First-principles data

Q: What does r2SCAN meta-GGA give for rhombohedral AuCa3Ni8 (R3m, #160)?
A: The average Bader volume per Ca atom is 11.9 Å^3, the average Bader volume per Ni atom is 14.5 Å^3 and the average Bader volume per Au atom is 21.0 Å^3.

Task: estimate the r2SCAN meta-GGA result for tetragonal C2FeLaMn (I-4m2, #119).
Answer: ωp 3.65 eV, vF,rms 4.11 ×10⁵ m/s, ρ0λ product 16.4 ×10⁻¹⁶ Ω m², plasma frequency along the direction where it is lowest 2.67 eV, maximum plasma frequency 4.05 eV and figure of merit ρλ along the optimal transport axis 13.4 ×10⁻¹⁶ Ω m²

Q: What does r2SCAN+rVV10 give for triclinic C18H16BrN (P-1, #2)?
A: The bulk modulus B0 is 11 GPa.

Task: estimate the r2SCAN meta-GGA result for orthorhombic GaTaZr (Ima2, #46).
Answer: partial DOS of Zr 4d states at EF per eV and Zr atom 0.52, partial DOS of Ta 5d states at EF per eV and Ta atom 0.50, partial DOS of Ga 4s states at EF per eV and Ga atom 0.008 and partial DOS of Ga 4p states at EF per eV and Ga atom 0.12

Task: estimate the r2SCAN+rVV10 result for Ba4IrBr4 (C2/m).
Answer: R(450 nm) 25 %, R(550 nm) 21 %, R(633 nm) 18 % and R(650 nm) 17 %

Q: What does r2SCAN meta-GGA give for monoclinic MoTa3 (P21/m, #11)?
A: The average Bader volume per Ta atom is 17.0 Å^3 and the average Bader volume per Mo atom is 18.3 Å^3.

Task: estimate the r2SCAN meta-GGA result for orthorhombic AlBa3Pd3 (Cmcm, #63).
Answer: Vzz at the Al nucleus 2.78 ×10²¹ V/m², electric field gradient asymmetry η at the aluminum nucleus 0.33, Al NQCC (absolute value) 9.85 MHz and highest nuclear quadrupole resonance frequency of aluminum 2.89 MHz

Q: What does r2SCAN meta-GGA give for orthorhombic Ag7BaPd5 (Imm2, #44)?
A: The bulk resistivity times mean free path along the axis where the product is largest is 27.3 ×10⁻¹⁶ Ω m².